DFT results

(010) BaMo2F8 surface (Immm), 12.5 Å thin film by r2SCAN+D3(BJ) (remark: not the ground state) → electron affinity (EA) 3.48 eV
MgZr2As2 (P4/mbm), W substituting for Zr (W_Zr), 1 in every 12 substituted by r2SCAN → ΔE_sub 3.55 eV